{"compound": "cubic C3 Ge1 Si4", "space_group": "P-43m", "method": "PW91", "excess enthalpy over a mechanical mixture of F-43m SiC and F-43m SiGe [meV per atom]": 409.6}
{"compound": "Cd3HgZn2Se6", "space_group": "P3m1", "system": "neutral Zn vacancy (site 1 of 2), 36-atom cell", "method": "PBE", "remark": "doubtful: the moment doesn't fit the electron count, so bands are partly filled on this k-mesh", "total magnetization of the cell [μB]": 0.847, "maximum atom-resolved spin moment [μB]": 0.081}
{"compound": "cubic Cu1 Ge1 Li2", "space_group": "F-43m", "system": "(110)-oriented surface, 6.4 Å slab", "method": "PET-MAD-S 1.6 (machine-learned potential)", "surface energy γ [J m⁻²]": 0.98}
{"compound": "AgCd2CCl", "space_group": "Pm", "system": "neutral Cl interstitial, 30-atom cell", "method": "r2SCAN", "remark": "doubtful: the moment doesn't fit the electron count, so bands are partly filled on this k-mesh", "total magnetization of the cell [μB]": 0.778, "maximum atom-resolved spin moment [μB]": 0.095}
{"compound": "alpha-zirconium", "space_group": "P6₃/mmc", "system": "(10-10)-oriented surface, 8.3 Å slab", "method": "PBEsol", "work function Φ [eV]": 4.46, "measured": "Zr (hcp, P63/mmc): work function 4.1 eV (298.15 K)"}
{"compound": "orthorhombic Nb1 V1", "space_group": "Cmmm", "system": "(010)-oriented surface, 18.6 Å slab", "method": "LDA (VWN)", "remark": "doubtful: it includes the strain energy of another functional's geometry", "surface energy γ [J m⁻²]": 2.39}
{"compound": "TaNbAsP", "space_group": "Imm2", "system": "(010) surface, 3.4 Å film", "method": "r2SCAN", "ionization potential [eV]": 5.01}
{"compound": "trigonal lithium thiogallate", "space_group": "P3m1", "system": "(11-20)-oriented surface, 11.4 Å slab", "method": "PET-MAD-S 1.6 (machine-learned potential)", "surface energy γ [J m⁻²]": 0.27}
{"compound": "trigonal Al2 As1 Ga1 Sr1", "space_group": "P3m1", "system": "(11-20)-oriented surface, 8.5 Å slab", "method": "LDA", "ionization potential [eV]": 3.61}
{"compound": "orthorhombic Mo1 O6 W1", "space_group": "Pmc2₁", "system": "2D slab, 2-layer", "method": "HSE06@PBE", "remark": "doubtful", "ionization potential [eV]": 9.88}
{"compound": "L12 Pd₃Fe", "system": "neutral iron vacancy, supercell of 32 atoms, under palladium-rich conditions", "method": "PET-OMat-S (machine-learned potential)", "ΔEf [eV]": 0.91}
{"compound": "trigonal C3 Ge1 Si2", "space_group": "P3m1", "system": "aluminum-for-silicon substitution (site 3 of 4), 25% Al substitution", "method": "PBE0", "theoretical largest spacing between adjacent energy levels near the Fermi level [eV]": 1.837, "theoretical HOMO-LUMO gap [eV]": 0.000}